First-principles data

Calculations on TaLi2AsO6 (space group No. 146) with r2SCAN meta-GGA (remark: doubtful: it includes the strain energy of another functional's geometry) yield an energy of formation of -2.29 eV per atom.
Calculations on LiRbFBr (space group No. 160) with RPBE yield an energy of formation of -1.99 eV per atom.
With GFN1-xTB (tight binding), we obtain for kochkarite (Bi4PbTe7) (space group No. 164) a volume of 30.3 Å³ per atom.
With LAK, we obtain for CoNiO2 (space group No. 166) (lattice fixed to that of PtCoO2) (remark: doubtful) a density of states within about 0.2 eV of the Fermi level of 0.631 states/eV per atom and a spin polarisation near the Fermi level of -94.60 %.